{"formula": "YPdCu", "sg": "C2/m", "xc": "DFT-r2SCAN", "states at the Fermi level per eV per atom of its element (Y 4d)": 0.70, "states at the Fermi level per eV per atom of its element (Pd 4d)": 0.14, "states at the Fermi level per eV per atom of its element (Cu 3d)": 0.066}
{"formula": "SnS (tin monosulfide)", "sg": "I4/m", "xc": "r2SCAN+rVV10 shifted to the HSE06 gap", "refractive index at 589 nm (across c)": 3.78, "refractive index at 589 nm (along c)": 3.12, "experiment": "SnS (orthorhombic): refractive index 3.6 (single crystal, infrared, extrapolated to zero wavelength, excluding lattice and free-carrier parts, infrared reflection)"}
{"formula": "CoGaV3Se8", "sg": "R3m", "xc": "DFT-r2SCAN", "distance to the next valence band of its spin [eV]": 0.00}
{"formula": "CaPtN", "sg": "P4_2/mmc", "xc": "DFT-HSE06", "calculated band gap with spin-orbit coupling [eV]": 0.00}
{"formula": "CsZn2HP2O8", "sg": "Cmce", "xc": "DFT-HSE06", "calculated band gap [eV]": 6.0}
{"formula": "Yb2Pt", "sg": "Pnma", "xc": "DFT-r2SCAN", "interband ε2 (0.5 eV)": 67, "interband ε2 (0.75 eV)": 53, "interband ε2 (1 eV)": 28, "interband ε2 (1.25 eV)": 26, "interband ε2 (1.5 eV)": 24, "interband ε2 (2 eV)": 22}
{"formula": "CoNi", "sg": "Pmmn", "xc": "DFT-r2SCAN", "quadrupole coupling size (Ni) [MHz]": 1.87, "highest NQR line (Ni) [MHz]": 0.948}
{"formula": "Ruddlesden-Popper SrLa2Al2O7", "sg": "I4/mmm", "xc": "DFT-r2SCAN", "bulk modulus [GPa]": 177, "experiment": "bulk modulus 137 GPa"}
{"formula": "Lu3Ru2Pd", "sg": "P4/mmm", "xc": "DFT-r2SCAN", "electrons per atom (filled shells, Pd 4d)": 9.3, "band centre from the Fermi level (filled shells, Pd 4d) [eV]": -3.41}
{"formula": "Zr2RhZn16", "sg": "R3m", "xc": "DFT-r2SCAN", "volume [Å³ per atom]": 15}
{"formula": "Ca2Pd2Au", "sg": "Immm", "xc": "DFT-r2SCAN", "reflectance (450 nm) [%]": 43, "reflectance (550 nm) [%]": 48, "reflectance (633 nm) [%]": 52, "reflectance (650 nm) [%]": 53}
{"formula": "ZnO (zinc oxide)", "sg": "P3m1", "xc": "DFT-r2SCAN", "bulk over shear modulus": 3.59, "longitudinal sound speed [km/s]": 5.99, "transverse sound speed [km/s]": 2.70, "mean sound speed [km/s]": 3.05, "Debye temperature [K]": 398, "minimum lattice thermal conductivity [W/(m K)]": 1.2, "experiment": "ZnO (P63mc): transverse speed of sound 2.73 km/s (303 K); ZnO (hexagonal, point group 6mm, P63mc): longitudinal speed of sound 6400 m/s (single crystal, extensional mode); ZnO (wurtzite, P63mc): Debye temperature 416 K (extrapolated to 0 K)"}
{"formula": "ZrGeSi", "sg": "Cmcm", "xc": "DFT-r2SCAN", "volume [Å³ per atom]": 18}
{"formula": "Pd2Si3", "sg": "P6_3/mmc", "xc": "DFT-r2SCAN", "unscreened plasma energy of free electrons [eV]": 6.47, "least unscreened plasma energy over polarisations [eV]": 5.92, "lowest plasmon [eV]": 18.38, "sunlight absorbed by an opaque piece [%]": 39, "daylight through a 10 nm film [%]": 32, "width of hyperbolic range [eV]": 0.00}
{"formula": "VCo15Ni4", "sg": "P4/mmm", "xc": "DFT-r2SCAN", "plasma frequency [eV]": 4.46, "rms Fermi velocity [×10⁵ m/s]": 3.06, "resistivity times mean free path [×10⁻¹⁶ Ω m²]": 9.85, "lowest plasma frequency [eV]": 3.44, "highest plasma frequency [eV]": 4.89, "resistivity times mean free path along best axis [×10⁻¹⁶ Ω m²]": 8.28}
{"formula": "C7H8Cl3N", "sg": "P2_1/c", "xc": "r2SCAN+rVV10 shifted to the HSE06 gap", "refractive index at 589 nm (at 33° from c)": 1.73, "refractive index at 589 nm (along b)": 1.86, "refractive index at 589 nm (at 41° from a)": 1.90}